Computed values

Ba3Sb2S7 (C2/c) (at a temperature of 600 K) was studied in r2SCAN+rVV10, where its phonon frequency at 50% of cumulative κ_lat (grain size 100 nm) equals 29 cm-1 and its phonon frequency at 90% of cumulative κ_lat (grain size 100 nm) equals 63 cm-1.

K2EuF6 (Immm) (at a temperature of 300 K) was studied in r2SCAN meta-GGA, where its phonon frequency at 50% of cumulative κ_lat (grain size 100 nm) equals 57 cm-1 and its phonon frequency at 90% of cumulative κ_lat (grain size 100 nm) equals 165 cm-1.

Within r2SCAN meta-GGA, Mg2HfO4 (Fd-3m) (at a temperature of 300 K) is found to have a phonon frequency at 50% of cumulative κ_lat (grain size 100 nm) of 97 cm-1 and a phonon frequency at 90% of cumulative κ_lat (grain size 100 nm) of 312 cm-1.

BaSiN2 (Cmce) (at a temperature of 300 K) was studied in r2SCAN meta-GGA, where its phonon frequency at 50% of cumulative κ_lat (grain size 100 nm) equals 115 cm-1 and its phonon frequency at 90% of cumulative κ_lat (grain size 100 nm) equals 480 cm-1.

Within r2SCAN meta-GGA, β-MoB (at a temperature of 600 K) is found to have a phonon frequency at 50% of cumulative κ_lat (grain size 100 nm) of 164 cm-1 and a phonon frequency at 90% of cumulative κ_lat (grain size 100 nm) of 214 cm-1.

Within r2SCAN meta-GGA, CoSnS (P2_1/c) (at a temperature of 300 K) is found to have a phonon frequency at 50% of cumulative κ_lat (grain size 100 nm) of 75 cm-1 and a phonon frequency at 90% of cumulative κ_lat (grain size 100 nm) of 150 cm-1.

Within r2SCAN meta-GGA, Ca2GaVO6 (P21/c) (at 300 K) is found to have a phonon frequency at 50% of cumulative κ_lat (grain size 100 nm) of 105 cm-1 and a phonon frequency at 90% of cumulative κ_lat (grain size 100 nm) of 279 cm-1.

Within r2SCAN+U, Mg3MnO2(BO3)2 (C2/m) (at a temperature of 600 K) is found to have a phonon frequency at 50% of cumulative κ_lat (grain size 100 nm) of 159 cm-1 and a phonon frequency at 90% of cumulative κ_lat (grain size 100 nm) of 331 cm-1.